Crystal & System & Functional & Remark & ¹²¹Sb NQCC [MHz] & Voronoi atomic spin population ρ [electrons] \\
\hline
beta-N$_{4}$Si$_{3}$ & Sb dopant on a N site, charge -1, spin 1/2, on the N site with 3 Si at a mean 1.74 Å, about Cs symmetry, nucleus: Sb with 3 Si at 2.36 to 2.39 Å, part of the defect, 2.36 Å from the atom with the most spin & PBEsol on HSE06 geometries & this charge is never the stable one & 349 & 0.007 \\
c-Si & complex formed by substitutional Sb and a Si interstitial, charge 0, spin 1/2, about Cs symmetry, nucleus: Sb with 2 Si at 2.45 to 2.47 Å, part of the defect and with the most spin & r2SCAN on HSE06 geometries & - & -290 & 0.402 \\